First-principles data

melt-quenched amorphous Zr₀.₆₆Ni₀.₃₄ | r2SCAN (remark: a learned potential made the glass; this method failed its lab check) | total thermal conductivity (600 K): 9.79 W/(m K)
glassy Si₀.₅₄K₀.₃B₀.₀₈Na₀.₀₈O₁.₃₉ | r2SCAN+rVV10 (remark: a learned potential made the glass) | longitudinal speed of sound: 4.08 km/s | transverse speed of sound: 2.41 km/s